HSE06 predicts that W3MoSe5Te3 (Pm, monoclinic) has a calculated E_gap of 1.13 eV.
LDA predicts that SiC (P-6m2) (+1.2% biaxial strain in the (0001) plane) has a min. optical phonon freq. at Γ (imag. as negative) of 67.90 cm-1.
PBE predicts that Ba2RuTaO6 (Fm-3m, cubic) has a near-Fermi-level density of states (DOS, window half-width ≈ 0.2 eV) of 0.359 states/eV per atom, a spin polarization near the Fermi level of -87.69 % and a maximum local spin moment of 0.747 μB.
PBE gives Mo3InSe3 (P63/m, hexagonal) (-1.5% strain applied along the [11-20] axis) a ΔE vs. the undeformed cell of 0.472 meV per atom and a uniaxial stress σ (positive in tension) of -0.376 GPa.
LDA predicts that CsCl-type SiCo (remark: doubtful: the cell is unstable against strain in DFT) has a C11 of 227.7 GPa, a C12 of 237.6 GPa and a C44 of 77.22 GPa.
PET-MAD-S 1.6 (machine-learned potential) gives SrAl4 (I4/mmm, tetragonal) (+3% (110) biaxial strain, out-of-plane dimension fixed) a ΔE vs. the undeformed cell of 15.63 meV per atom and an average in-plane stress (tensile positive) of 3.541 GPa.
PBEsol gives an ultrathin sheet of TaSnSe4 (uniaxial Δa/a0 = -3%, with a the shortest lattice vector) a unit-cell edge length a of 3.505 Å, a lattice parameter b of 6.803 Å, a mean distance to the closest neighbouring atom of 2.603 Å, a vertical height h between the lowest and highest atoms of 3.156 Å, a shortest Ta–neighbor distance in the first coordination shell of 2.575 Å and a longest center-to-vertex distance in the Ta coordination polyhedron of 2.584 Å.
r²SCAN gives a sheet of MnCrS2Br2 (remark: doubtful) an E_vac − EF of 5.56 eV.
r²SCAN predicts that Mg10TlGa (C2, monoclinic) has an average volume per atom of 21.8 Å³ per atom.
HSE06@PBE predicts that SnGeSi4O12 (C2, monoclinic) (at 2 gigapascals) has a calculated E_gap of 5.65 eV.
PBEsol gives FeNi2O4 (Fd-3m) (-2.25% biaxial strain in the (001) plane) (remark: doubtful) a mass density of 6.256 g/cc, a mean distance to the closest neighbouring atom of 1.825 Å, a shortest Ni–neighbor distance in the first coordination shell of 1.943 Å, a longest center-to-vertex distance in the Ni coordination polyhedron of 1.996 Å and a strain along the (001) plane normal of 3.396 %.
MACE-MPA-0 (machine-learned potential) gives Ni2Au3Al3 (P4mm, tetragonal) a K0 of 129 GPa.